PBEsol on HSE06 geometries run on C (space group Fd-3m), Al on C's site next to Mg on C's site, charge 0, spin 1/2, about Cs symmetry, nucleus: C with 3 C at 1.50 to 1.53 Å and 1 Al at 1.93 Å, with the most spin, mean of 2 alike finished: isotropic ¹³C hyperfine coupling constant = 45.6 MHz, dipolar part of the ¹³C hyperfine interaction, (A∥ − A_iso)/2 = 22.5 MHz, N↑ − N↓ in the atom's Voronoi cell = 0.193 electrons
PBEsol on HSE06 geometries run on 4H-SiC (space group P63mc), Ga on Si's site next to Ti on Si's site, 4H polytype, charge 0, spin 1/2, on the hexagonal site of Si and the quasi-cubic site of Si, about Cs symmetry, nucleus: C with 4 Si at 1.89 to 1.90 Å, 3.0 Å from the atom with the most spin, mean of 2 alike (remark: probably depends on the cell's size) finished: isotropic ¹³C hyperfine coupling constant = 4.05 MHz, dipolar part of the ¹³C hyperfine interaction, (A∥ − A_iso)/2 = 6.33 MHz, N↑ − N↓ in the atom's Voronoi cell = 0.058 electrons